Calculated properties

r²SCAN gives a dilute solid solution of tungsten in Nb3B2 (P4/mbm, no. 127) a W solution energy E_sol of -0.10 eV, a W dissolution enthalpy under solute-saturated conditions of -0.07 eV and a relaxation volume of the W solute of -2.2 Å3.

r²SCAN gives a dilute solid solution of tungsten in ZrHfC2 (P4/mmm, no. 123) a W solution energy E_sol of -0.21 eV, a W dissolution enthalpy under solute-saturated conditions of 0.14 eV and a relaxation volume of the W solute of -7.3 Å3.